{"compound": "clean (111) facet of Cu", "system": "HfCl4 adsorbed on a full inhibitor layer of 1,3-diisopropylimidazol-2-ylidene (bound by IiPr → IiPr*; 1.3 per nm²), less one molecule per cell,, 1.48 nm² cell", "method": "transition-state theory on optB88-vdW//r2SCAN+rVV10", "remark": "not checked against measurements; with estimated vibrations", "Arrhenius E_des for intact molecular desorption at 250 °C [eV]": 1.19, "log10(k_des/s⁻¹) for molecular desorption at 150 °C": 2.7, "log10(k_des/s⁻¹) for molecular desorption at 250 °C": 5.4, "log10(k_des/s⁻¹) for molecular desorption at 350 °C": 7.2}
{"compound": "TiN(111), with a full layer of O in the places of the next N, and H on one O in three", "system": "methoxo(methyl)bis(methylcyclopentadienyl)hafnium adsorbed, 1.62 nm² cell", "method": "transition-state theory on optB88-vdW//r2SCAN+rVV10", "remark": "not checked against measurements", "Arrhenius E_des for intact molecular desorption at 250 °C [eV]": 1.30, "log10(k_des/s⁻¹) for molecular desorption at 150 °C": 4.4, "log10(k_des/s⁻¹) for molecular desorption at 250 °C": 7.4, "log10(k_des/s⁻¹) for molecular desorption at 350 °C": 9.4, "log10(k_des/s⁻¹) for molecular desorption at 450 °C": 10.8}
{"compound": "clean (0001) facet of Ru", "system": "bis(ethylcyclopentadienyl)ruthenium adsorbed on a full inhibitor layer of phenylphosphonic acid (bound by PhPO3H2 → PC6H6O3* + ½ H2; 1.9 per nm²), less one molecule per cell,, 1.57 nm² cell", "method": "transition-state theory on r2SCAN+rVV10", "remark": "not checked against measurements; with estimated vibrations", "Arrhenius E_des for intact molecular desorption at 250 °C [eV]": 1.69, "log10(A_des / s⁻¹) for molecular desorption at 250 °C": 18.5, "log10(k_des/s⁻¹) for molecular desorption at 150 °C": -1.7, "log10(k_des/s⁻¹) for molecular desorption at 250 °C": 2.2, "log10(k_des/s⁻¹) for molecular desorption at 350 °C": 4.8}
{"compound": "hydroxylated (-111) surface of monoclinic HfO2 with terminal and bridging OH coverages of 2.3 and 2.3 nm⁻², respectively", "system": "MoO2Cl2 adsorbed on a full inhibitor layer of (dimethylamino)trimethylsilane (bound by SiMe3(NMe2) + H* → SiC3H9* + C2H7N; 3.1 per nm²), less one molecule per cell,, 1.31 nm² cell", "method": "transition-state theory on HSE06-D3(BJ)//r2SCAN+rVV10", "remark": "not checked against measurements; the reference layer relaxed to a lower form; with estimated vibrations", "Arrhenius E_des for intact molecular desorption at 400 °C [eV]": 1.97, "log10(k_des/s⁻¹) for molecular desorption at 250 °C": -2.0, "log10(k_des/s⁻¹) for molecular desorption at 400 °C": 2.3, "log10(k_des/s⁻¹) for molecular desorption at 550 °C": 5.0}